First-principles data

Calculations on tetragonal Cs₄AuBrF₂ (space group I4/mmm) with r2SCAN+rVV10 yield an ab-plane effective electron mass of 0.74 mₑ and an electron effective mass along the c axis of 0.57 mₑ.
With r2SCAN meta-GGA, we obtain for Ca2Pt2In3 (space group C2/m) an Im ε_inter at ħω = 0.5 eV of 45, an Im ε_inter at ħω = 0.75 eV of 35, an Im ε_inter at ħω = 1 eV of 36, an Im ε_inter at ħω = 1.25 eV of 32, an Im ε_inter at ħω = 1.5 eV of 21 and an Im ε_inter at ħω = 2 eV of 16.
With r2SCAN meta-GGA, we obtain for LaRuPF (space group P4/nmm) a bare conduction-electron plasma energy E_p of 2.55 eV, a lowest bare plasma energy over all polarisations of 1.16 eV, an energy of the lowest plasmon mode of 10.54 eV, a percentage of solar radiation absorbed by an opaque slab of 60 %, a VLT (10 nm film) of 26 % and a hyperbolic window width of 0.16 eV.
With r2SCAN shifted to the HSE06 gap, we obtain for orthorhombic BaCaGe (space group Pnma) a computed energy difference ΔE (absorption onset minus band gap) of 0.03 eV, a photon energy hν at the 10 per micron onset of direct absorption of 1.34 eV, a direct contribution to the absorption coefficient at 589 nm of 41 per μm and an ideal solar cell efficiency η (thickness L = 0.5 μm, direct absorption) of 21.5 %.